Calculated properties

Ga3Al3B2As8 [R3m], on the lattice of Ga3Al3B2P8 by PBEsol+D3(BJ) -> theoretical band gap 0.41 eV
AcSBr [No. 129], uniaxially strained by +2.4% along [001] by DFT-HSE06 -> theoretical band gap 4.15 eV
titanium palladium germanide TiPdGe [No. 189] by r²SCAN+SOC -> theoretical band gap 0.00 eV
intermetallic ScZrIr₂ [No. 225] by TM -> theoretical band gap 0.00 eV